First-principles data

The (120) surface of BaUO4 (space group Pbcm) was studied in DFT (r2SCAN), where its surface energy equals 0.85 J m-2. Within DFT (r2SCAN), the (0001) facet of ScTiCu₂As₃ (space group R3m) is found to have a surface energy of 0.68 J m-2. The (121) facet of YCoGeO₅ (space group Pbam) (nonmagnetic calculation) was studied in DFT (r2SCAN), where its surface energy equals 1.70 J m-2. The (110) surface of Mg2SnSiP4 (space group Pc) was studied in r2SCAN+rVV10, where its surface energy equals 0.96 J m-2. Within DFT (r2SCAN), the (118) facet of ordered W₀.₈Mo₀.₂ (space group I4/mmm) is found to have a surface energy of 3.70 J m-2. The (100) facet of ZrW₂N₄ (space group Pbcn) was studied in DFT (r2SCAN), where its surface energy equals 2.42 J m-2. Within DFT (r2SCAN), the (110) surface of ThRuTe (space group F-43m) is found to have a surface energy of 0.81 J m-2. The (110) facet of Nb₂OsB₂ (space group P4/mnc) was studied in DFT (r2SCAN), where its surface energy equals 3.14 J m-2.